Computed values

hydroxylated bixbyite Y2O3(111), OH_br density = 3.1 nm⁻² (br = bridging), reaction OH* + MeSO3H → O3SMe* + H2O (surface group's replacement), 1.94 nm² cell
functional: r²SCAN+rVV10
remark: the product isn't quite the equation's
d_Y-O (new bond, final state): 2.38 angstrom